Calculated properties

(100)-oriented Si substrate (2×1, every dimer atom bonded to one H) relative to an amorphous SiO2 substrate (4.1 OH/nm²), initial uptake of AsH3 with no inhibitor, precursor at 10 Pa by transition-state theory on r2SCAN+rVV10 (no better than guessing on published processes) (remark: this method missed its lab check on sticking probabilities; first steps on ideal surfaces, not a film's selectivity; one patch of a glass that a learned potential made; the limits are for a further step that takes 1 s or no time; the slab has a lower form; this approach missed its lab check on selectivity) -> log10(uptake rate on H-terminated Si / uptake rate on SiO2) at 400 °C (lower bound) 1.4, log10(uptake rate on H-terminated Si / uptake rate on SiO2) at 500 °C (lower bound) 1.1, log10(uptake rate on H-terminated Si / uptake rate on SiO2) at 600 °C (lower bound) 0.2, upper bound of log₁₀ of the uptake rate on hydrogen-terminated silicon relative to SiO2 at 400 °C 5.3, upper bound of log₁₀ of the uptake rate on hydrogen-terminated silicon relative to SiO2 at 500 °C 4.5, upper bound of log₁₀ of the uptake rate on hydrogen-terminated silicon relative to SiO2 at 600 °C 3.3